Crystal; System; Method; Remark; Result
InGaZnO4 quenched into the amorphous state at 3 K ps⁻¹; "Ga atom (bonded to 4 O; 1.87 Å from the defect) at an O vacancy (charge +2; the missing O was bonded to 2 Ga and 1 Zn; nearest metals Ga at 1.9 Å, Ga at 2.0 Å, Zn at 2.7 Å, Zn at 2.8 Å and Zn at 3.2 Å)"; DFT (r2SCAN); "such values missed their lab check; a learned potential made the glass"; "quadrupole coupling C_Q of ⁷¹Ga 24.8 MHz; field-gradient asymmetry η 0.46"
one Sb atom on suspended single-layer h-BN with a double vacancy; in its adsorbed configuration; r2SCAN+rVV10; this method missed its lab check; distance from the sheet's mid-plane 1.19 Å
perovskite-type SrHfO3; (001)-oriented film under 0% biaxial strain, Pnma phase, pseudocubic axes with a ≤ b; r2SCAN+rVV10; "this method missed its lab check; r2SCAN+rVV10 missed a lab check of how strain shifts anatase's soft mode"; "soft-mode frequency along a 135 cm-1; soft-mode frequency along b 131 cm-1; soft-mode frequency along c 135 cm-1; soft-mode share of the ionic permittivity along a 0.12; soft-mode share of the ionic permittivity along b 0.24; soft-mode share of the ionic permittivity along c 0.12"
the gas-phase dissociation RuH(CO)3⁺ → RuH(CO)2 + CO⁺; -; ωB97M-V//ωB97X-D3(BJ); not checked against measurements; dissociation energy at 0 K 8.52 eV